interstitial F at the coincidence interface of RuAl(110) with Ti-terminated TiN(111), one solute atom per 1.64 nm², matched at 13:21 surface cells, rotated by 11.3°, TiN strained by 1.7% and -1.2% by RPBE (remark: the same calculation in r2SCAN missed its lab check; an idealized interface, with no sites tried inside the TiN; the conductor would break within itself first) -> Rice-Wang change in the work of separation per solute atom (negative if embrittling) (solute on the RuAl fracture surface) -1.63 eV
gas-phase reaction SeH(OH) → SeH + OH by PBE0-D3(BJ) -> Se-O distance to the leaving ligand in the reactant 1.800 Å, total Wiberg-Mayer bond order to the leaving ligand 0.90, relaxed force constant of the bond that breaks 358 N/m, Bader charge on the leaving ligand in the reactant -0.47 e, electronic dissociation energy to unrelaxed fragments 276 kJ/mol